DFT results

ordered Mg₁.₅Zn₀.₅In [#123] by HSE06 hybrid DFT → formation energy -0.1 eV/atom
Al1 Cu1 Ga1 Ni1 [#99] by r2SCAN meta-GGA → density of states within about 0.2 eV of the Fermi level 0.222 states/eV per atom, mean Fermi velocity 9.194 10⁵ m/s, Drude plasma energy (mean over directions) 6.904 eV, Drude plasma energy (in the basal plane) 7.217 eV, Drude plasma energy (along c) 6.231 eV, resistivity times mean free path, ρλ (mean over directions) 10.47 10⁻¹⁶ Ω m²
alpha-PbBiVO₅, uniaxially strained by -1.5% along [001] by HSE06 hybrid DFT → calculated smallest direct gap 4.008 eV
S2 Sn1 Te2 Zr1 [#156], uniaxial [11-20] strain of +1.5%, laterally clamped by r²SCAN+D3(BJ) → lowest optical phonon at the zone centre (negative if imaginary) 20.68 cm⁻¹
Cu2Al [I4/mmm], on the lattice of Au2Al by r2SCAN meta-GGA → lowest optical phonon at the zone centre (negative if imaginary) 80.85 cm⁻¹
In1 La3 O1 [#123] by MACE-MPA-0 (machine-learned potential) → formation energy -1.4 eV/atom
ordered Sb₂Te₁.₂₅S₁.₇₅ [#6] by rVV10 → formation energy -0.2 eV/atom
Pt1 Si1 Ti1 [#216], (001) in-plane biaxial strain of +0.5% by AM05 → calculated smallest direct gap 1.693 eV